Ba$_{4}$O$_{3}$ in P$\bar{4}$3m / PET-OMat-S+D3(BJ) (machine-learned potential) (remark: without LO-TO splitting) / top optical phonon: 329 cm-1